Computed values

According to PBEsol, Ta6O (C2/m) has a bulk modulus B of 221 GPa. At the PBEsol level, Mo3Co2Ni (P-6m2) (remark: doubtful: the cell is unstable against strain in DFT) shows a bulk modulus B of 257 GPa.